1. molybdenum disulphide (space group #194), 2H phase, sheared along [11̄00] on (0001), remaining stresses zero: r2SCAN+rVV10 strain along the plane normal under 5.7% shear 0.6 %, strain along the plane normal under 6.1% shear 0.7 %, strain along the plane normal under 7% shear 0.8 %
2. CdSe (space group F-43m), in shear on (111) along [11-2], other stresses relaxed: r²SCAN strain along the plane normal under 1.4% shear 0.0 %, strain along the plane normal under 3.5% shear 0.0 %, strain along the plane normal under 7% shear -0.1 %, strain along the plane normal under 10.5% shear -0.1 %, strain along the plane normal under 14% shear -0.3 %, strain along the plane normal under 17.5% shear -0.6 %
3. TiO2 (space group I41/amd), anatase structure, in shear on (010) along [100], other stresses relaxed: r²SCAN strain along the plane normal under 1.4% shear 0.0 %, strain along the plane normal under 3.5% shear 0.0 %, strain along the plane normal under 7% shear -0.1 %, strain along the plane normal under 10.5% shear -0.1 %, strain along the plane normal under 14% shear -0.2 %